First-principles data

Formula  System  Method  Remark  Result
rearranged form of amorphous InGaZnO4 with OH, then modified (added HF: 5.2 per nm²)  recoil ejection of F from the surface, kick along the outward normal to the F atom, which has 1 F-Zn bond to the surface and lies 0.69 Å below the highest atom, 1.16 nm² cell at 0 K, one trajectory after a recoil of 6.383 eV  r²SCAN molecular dynamics  the fragment may still share charge with the slab where its flight was stopped; a learned potential made the glass  upward displacement of the F atom at 56.75 fs 3.56 Å; upward displacement of the F atom at 67.25 fs 4.02 Å; upward displacement of the F atom at 79.25 fs 4.52 Å
initially bare Ru(0001), then modified (added F: 1.3 per nm²)  recoil ejection of F from the surface, kick along the outward normal to the F atom, which has 3 F-Ru bonds to the surface and is outermost, 0.76 nm² cell at 0 K, one trajectory after a recoil of 4.323 eV  r²SCAN molecular dynamics  the fragment may still share charge with the slab where its flight was stopped  upward displacement of the F atom at 8.32 fs 0.53 Å; upward displacement of the F atom at 18.07 fs 1.06 Å; upward displacement of the F atom at 27.94 fs 1.50 Å; upward displacement of the F atom at 42.37 fs 2.04 Å; upward displacement of the F atom at 58.95 fs 2.57 Å